DFT results

| Formula | Space group | Case | Functional | Remark | Result |
|---|---|---|---|---|---|
| rutile VO2 | P42/mnm | C substituting for O, 1 in 16 | BEEF-vdW | - | density of states within about 0.4 eV of the Fermi level 0.424 states/eV per atom; spin polarisation near the Fermi level 82.80 %; net spin moment of the cell 6 μB; largest spin moment on one atom 1.203 μB |
| tetragonal Pt₃Al | I4/mcm, no. 140 | iron atom occupying an aluminum lattice site (FeAl), 1 in 8 | HSE06 | - | density of states within about 0.4 eV of the Fermi level 0.409 states/eV per atom; spin polarisation near the Fermi level -0.42 %; largest spin moment on one atom 3.894 μB |
| tetragonal Zr₄GeSi(101) surface | P4/mcc, no. 124 | 4.1 Å film | PBEsol | - | density of states within about 0.2 eV of the Fermi level 1.050 states/eV per atom |
| tetragonal PdZnF₄ | I-4, no. 82 | chlorine atom occupying a fluorine lattice site (ClF), 1 in 16 | PBEsol | - | substitution energy 1.24 eV |
| monoclinic Mg₄Zn₄S₇Se | Pm, no. 6 | - | r2SCAN+D4 | - | computed widest gap near the Fermi level 2.743 eV; computed gap between filled and empty levels 2.743 eV |
| tetragonal Ti₈CN₃ | P-4m2, no. 115 | neutral nitrogen vacancy (VN) (site 2 of 2), 24-atom cell, from the pure elements | PET-MAD-S 1.6 (machine-learned potential) | - | formation energy 4.98 eV |
| orthorhombic Y₂Al(001) surface | Pnma, no. 62 | 4.7 Å film | PBEsol | - | surface energy 1.32 J/m2 |
| cubic Co₇Ga | Fm-3m, no. 225 | zinc atom occupying a gallium lattice site (ZnGa), 1 in 4 | r2SCAN+rVV10 | - | density of states within about 0.4 eV of the Fermi level 0.799 states/eV per atom; spin polarisation near the Fermi level -66.66 %; net spin moment of the cell 48.3 μB; largest spin moment on one atom 1.940 μB |
| rhombohedral InGa₄Al₂P₇ | R3m, no. 160 | neutral gallium-on-phosphorus antisite defect (GaP) (site 4 of 7), 42-atom cell, from the pure elements | r2SCAN | - | formation energy 3.00 eV |
| orthorhombic Zn₅Se₂Te₃ | Imm2, no. 44 | - | Stillinger-Weber (force field) | - | shear modulus (Hill average) 28.56 GPa; Young's modulus (Hill average) 75.28 GPa; Poisson's ratio (Hill average) 0.318; longitudinal speed of sound in a polycrystal 4.403 km/s; transverse speed of sound in a polycrystal 2.274 km/s; elastic Debye temperature 255.6 K |
| hexagonal K₆InTe₄Cl | P6₃mc, no. 186 | iodine atom occupying a tellurium lattice site (ITe) (4-fold site), 1 in 8 | HSE06 | - | computed widest gap near the Fermi level 1.767 eV; computed gap between filled and empty levels 0.592 eV; net spin moment of the cell 1 μB; largest spin moment on one atom 0.238 μB |
| MnGeO3 | C2/c | (001) surface, 7.7 Å film | HSE06 | not the ground state | computed band gap 2.06 eV |
| tetragonal MoNi₁₄Ge | P4/mmm, no. 123 | copper atom occupying a nickel lattice site (CuNi) (site 4 of 5), 1 in 28 | PBEsol | - | density of states within about 0.4 eV of the Fermi level 1.419 states/eV per atom; net spin moment of the cell 5.463 μB; largest spin moment on one atom 0.534 μB |
| monoclinic Cd₂Zn₃Se₅ | Cm, no. 8 | lithium atom occupying a zinc lattice site (LiZn) (site 1 of 2), 1 in 9 | HSE06 | - | computed widest gap near the Fermi level 1.986 eV; computed gap between filled and empty levels 0.000 eV |
| Ti11PdIr4 | C2 | middle pair | HSEsol | doubtful: it includes the strain energy of another functional's geometry | interaction energy of the pair (negative for attraction) 0.102 eV |
| monoclinic LaAg₅Zn₇ | C2, no. 5 | neutral zinc vacancy (VZn) (next to 4 Ag, 2 La and 6 Zn), 26-atom cell | r2SCAN | - | density of states within about 0.4 eV of the Fermi level 0.364 states/eV per atom |
| IrRhCo2 | I-4m2 | (100) surface, 7.2 Å film | MGGAC | - | net magnetic moment 1.45 μB/atom |
| La3Zn2Sn2 | Immm | - | r2SCAN+SOC | doubtful: it includes the strain energy of another functional's geometry | formation energy -0.73 eV/atom |
| BaAl2S2Se2 | Cccm | neutral Se vacancy, 42-atom cell | PBEsol+D3(BJ) | - | computed widest gap near the Fermi level 2.170 eV; computed gap between filled and empty levels 2.170 eV |
| triclinic BaCu₈P₄(100) surface | P-1, no. 2 | 15.1 Å film | r2SCAN | - | density of states within about 0.2 eV of the Fermi level 0.317 states/eV per atom |
| monoclinic Au₂AsPO₈ | C2, no. 5 | - | r2SCAN | - | mean distance from P to its 4 nearest neighbours 1.546 Å; mean distance from As to its 4 nearest neighbours 1.707 Å |
| orthorhombic Ti₅Nb | Amm2, no. 38 | - | PBEsol | - | volume 16.8 Å³/atom |
| orthorhombic Cu₂InSn | Pmc2₁, no. 26 | - | HSEsol+SOC | - | computed band gap 0.00 eV |
| cubic PdAl₂ | Fm-3m, no. 225 | molybdenum atom occupying an aluminum lattice site (MoAl), 1 in 32 | r2SCAN+D3(BJ) | doubtful | substitution energy 2.85 eV |